Task: estimate the DFT (PBEsol) result for Eu₂O₂S(101̄1) (P3̄m1, #164) (5.9 Å thick film).
Answer: E_vac − EF 2.57 eV

Task: estimate the MGGAC result for Al₃CuRh₄ (Pmmm, #47).
Answer: average DOS within approximately ±0.4 eV of the Fermi level 0.378 states/eV per atom

Q: What does hybrid DFT (HSE06) give for a neutral vacant arsenic site (VAs) in AlIn₃P₂As₂ (C2, #5) (simulation box of 32 atoms)?
A: The computed maximum gap around the Fermi energy is 0.746 eV and the computed HOMO-LUMO energy gap ΔEHL is 0.000 eV.

Task: estimate the DFT (r2SCAN) result for the (100) surface of InAl4PSb4 (I-4) (9.6 Å film).
Answer: CBM depth below vacuum 4.41 eV

Q: What does r2SCAN+SOC give for InCdCsP₂(100) (C2/m, #12) (6.8 Å thick film)?
A: The surface energy is 0.28 J/m^2.

Q: What does DFT (r2SCAN) give for Nb₂ZrC₃(010) (Immm, #71) (6.8 Å thick film)?
A: The surface energy is 1.53 J/m^2.

Q: What does DFT (PBEsol) give for Mg₂GeO₄(010) (Pbam, #55) (9.0 Å thick film)?
A: The CBM depth below vacuum is 3.30 eV.

Task: estimate the vdW-DF3-opt2 result for Ta substituting for Cu in Ba2CuO3 (Immm) (1 in 5) (remark: doubtful: it includes the strain energy of another functional's geometry).
Answer: energy of substitution -3.69 eV

Q: What does DFT (r2SCAN) give for a neutral vacant ruthenium site (VRu) in Ir₅Ru (Cmmm, #65) (in the ruthenium-rich limit, using a cell of 36 atoms) (remark: doubtful)?
A: The E_form is 2.25 eV.

Q: What does vdW-DF-cx give for a neutral N interstitial in Pd4In3Al (R3) (32-atom cell) (remark: doubtful)?
A: The average DOS within approximately ±0.4 eV of the Fermi level is 0.267 states/eV per atom.

Q: What does DFT (PBEsol) give for a neutral calcium-on-platinum antisite defect (CaPt) (8-fold site) in AgPt₃Ca₄ (R3̄m, #166) (32-atom supercell, elemental reference states)?
A: The E_form is 1.97 eV.

Q: What does DFT (PBEsol) give for a neutral Al-on-Cu antisite in Sr2Cu3Al6 (P31m) (33-atom cell)?
A: The average DOS within approximately ±0.4 eV of the Fermi level is 0.444 states/eV per atom.

Task: estimate the DFT (r2SCAN) result for a neutral aluminum-on-molybdenum antisite defect (AlMo) (next to 12 Al) in Al₅RuMo₂ (P4/mmm, #123) (simulation box of 32 atoms).
Answer: average DOS within approximately ±0.4 eV of the Fermi level 0.583 states/eV per atom

Q: What does SCAN give for KCO₂H(100) (Cmcm, #63) (5.8 Å thick film)?
A: The IP is 7.26 eV.

Task: estimate the r2SCAN+rVV10 result for Ti₂ZrHfSe₈ (C2/m, #12) (remark: doubtful: the gap is so narrow that the bands may be crossed or inverted).
Answer: computed lowest direct band-gap energy E_dir 0.042 eV

Task: estimate the r2SCAN+rVV10 result for silver-site iron (FeAg) in AgNCO (Cmcm, #63) (sublattice concentration 1/8).
Answer: energy of substitution 0.36 eV

Task: estimate the DFT (r2SCAN) result for a neutral La vacancy (site 1 of 2) in La6NSe3S2 (C2/m) (36-atom cell).
Answer: average outward movement of the atoms coordinating the defect site 0.082 Å and maximum displacement of a host atom from its unrelaxed position 0.382 Å

Task: estimate the SCAN result for AlGaTe5 (Cmc21) (remark: doubtful: it includes the strain energy of another functional's geometry).
Answer: formation enthalpy -0.31 eV atom⁻¹

Task: estimate the DFT (r2SCAN) result for the (010) surface of Mg2Pd3Zn4 (C2/m) (5.9 Å film).
Answer: E_vac − EF 4.24 eV

Q: What does DFT-LDA give for CuBa₂N₂(100) (I4/mmm, #139) (8.0 Å thick film)?
A: The average DOS within approximately ±0.2 eV of the Fermi level is 0.790 states/eV per atom.

Q: What does vdW-DF2 give for Sb substituting for P in BaSiP2O8 (C2/m) (1 in 8) (remark: doubtful: it includes the strain energy of another functional's geometry)?
A: The energy of substitution is 5.54 eV.

Q: What does BEEF-vdW give for a neutral zirconium-on-barium antisite defect (ZrBa) in ZrLaBa₂O₆ (C2/m, #12) (30-atom supercell, elemental reference states) (remark: doubtful: it includes the strain energy of another functional's geometry)?
A: The E_form is -4.78 eV.

Q: What does DFT (PBEsol) give for a neutral platinum-on-copper antisite defect (PtCu) in Al₆CuPt₂ (Immm, #71) (simulation box of 36 atoms)?
A: The average DOS within approximately ±0.4 eV of the Fermi level is 0.392 states/eV per atom.

Q: What does hybrid DFT (HSE06) give for a (100) thin film of BiCuO₃ (~10 Å thick, indexed on the ordered crystal's axes, outermost Bi replaced by As)?
A: The IP is 6.75 eV.